At the DFT (LDA) level, the Ni-Cu compound NiCu (space group Pmmn) (remark: doubtful: it includes the strain energy of another functional's geometry) shows a total energy with respect to the P6̄m2-ordered phase of 10.28 meV atom⁻¹. According to SevenNet-l3i5 (machine-learned potential), ScTaInC (space group P3m1) (P3m1 order with 17% unlike pairs) has a total energy with respect to the P6̄m2-ordered phase of 43.76 meV atom⁻¹. According to DFT-PBE, MoSSe (space group P6₃mc) (remark: doubtful: it includes the strain energy of another functional's geometry) has a total energy with respect to the P6̄m2-ordered phase of -5.168 meV atom⁻¹.